Computed values

revPBE gives the (1 0 0) facet of TiSi2-type titanium digermanide (7.4 Å thick film) a D(E) averaged from about 0.2 eV below to about 0.2 eV above E$_F$ of 0.814 states/eV per atom.
PET-OMat-S+D3(BJ) (machine-learned potential) predicts that MgB$_2$H$_8$ [P4$_2$nm] has a volume per atom of 8.2 Å^3/atom.